Calculated properties

Task: estimate the RPBE//r2SCAN+rVV10 result for the etch step (*O)2Si(OH)2 + H2O(g) → (*O)Si(OH)3 + *OH (H2O breaking the Si-O back bond, with a neighbouring group of the surface as the proton's relay; once the site has reacted with 1 H2O) on amorphous SiO2 with 4.1 OH per nm² (at the Si that starts bonded to O at 1.61, O at 1.63, O at 1.63 and O at 1.63 Å, whose 1.63 Å bond breaks, 1.45 nm² cell) (remark: r2SCAN+rVV10 missed its lab check on barriers; one patch of a glass that a learned potential made; one site of one small amorphous model; the surface is metastable, as it has a lower form).
Answer: activation energy from the adsorbed state 1.99 eV, transition-state energy relative to the separated reactants 1.70 eV and reverse barrier height 1.76 eV